Simulation summary

Task: estimate the r2SCAN meta-GGA result for scheelite ScVO₄.
Answer: G_Hill 52.16 GPa, Young's modulus E in the Hill approximation 142.3 GPa, C11 309.0 GPa, C12 146.7 GPa and C13 110.9 GPa

Task: estimate the PET-OMAD-S (machine-learned potential) result for Ti7Au (P4/mmm) (remark: doubtful: it relaxed to a cell whose proportions differ from the given one's by over 8%).
Answer: incompressibility 112 GPa

Q: What does HSE06 hybrid DFT give for MgSiAsP (I212121) (remark: doubtful: it includes the strain energy of another functional's geometry)?
A: The E_mix (ref. MgSiP₂ and MgSiAs₂, both I4̄2d) is 5.410 meV per atom.

Q: What does r2SCAN+SOC give for Au₄SbPBi₂ (I4̄)?
A: The DOS near EF (about ±0.2 eV) is 0.387 states/eV per atom.

Q: What does DFT (PBEsol) give for Na₃H₂At (I4/mmm) ((001) biaxial strain, ε = +1%)?
A: The mean atomic volume is 21 Å^3/atom.

Q: What does TM give for Au₃InSnBi (R3) (under +3.6% shear between [112̄0] and [11̄00])?
A: The DOS near EF (about ±0.2 eV) is 0.422 states/eV per atom.

Task: estimate the MACE-MPA-0 (machine-learned potential) result for Ba2CuPdGe6 (Amm2).
Answer: lowest q = 0 optical phonon frequency ν_opt (minus sign if imaginary) 62.03 cm⁻¹

Q: What does PET-OMAD-S (machine-learned potential) give for HfRh₂Pd (P4/mmm)?
A: The C44 is 135.9 GPa, the Poisson's ratio νH in the Hill approximation is 0.291, the longitudinal acoustic velocity (polycrystalline average) is 5.151 km s⁻¹, the transverse acoustic velocity vT in polycrystalline form is 2.799 km s⁻¹ and the θD^el is 377.6 K.

Task: estimate the r2SCAN meta-GGA result for RbIn₂TlSe₄ (P6̄m2).
Answer: mass density 6.190 g cm⁻³, avg. NN distance rNN 2.933 Å, unit-cell edge length a 4.069 Å, unit cell dimension c 15.63 Å and average In-site bond length (6 nearest neighbors) 2.793 Å

Q: What does r2SCAN meta-GGA give for Y2Al2Se (R-3m)?
A: The formation enthalpy is -1.1 eV atom⁻¹.

Q: What does PET-OMat-S+D3(BJ) (machine-learned potential) give for GeBiTe₃ (R3̄) (+4.5% [11̄00] uniaxial strain)?
A: The E(ε) − E(0) is 6.565 meV per atom and the stress along the uniaxial loading direction (positive for tension) is 1.351 GPa.

Q: What does DFT (PBEsol) give for Ga3Al2N2P3 (I-4m2)?
A: The C44 is 77.81 GPa, the Poisson's ratio νH in the Hill approximation is 0.269, the estimated Vickers hardness (empirical correlation) is 9.317 GPa, the longitudinal acoustic velocity (polycrystalline average) is 6.994 km s⁻¹, the transverse acoustic velocity vT in polycrystalline form is 3.932 km s⁻¹ and the θD^el is 517.2 K.